Simulation summary

DFT (r2SCAN) gives stranskiite (Zn2CuAs2O8) a calculated energy gap of 1.60 eV.
PBE0 gives W2AgLaO8 (C2/m, #12) a calculated energy gap of 5.13 eV.
PBE0@PBE gives a 2D slab of ordered In0.5Ga0.5Se (Cm, #8) (2-layer slab) a calculated energy gap of 2.48 eV.
r2SCAN+D4 predicts that AlGa2As3 (010) (Imm2, #44) (6.0-Å-thick slab) has a calculated energy gap of 0.57 eV.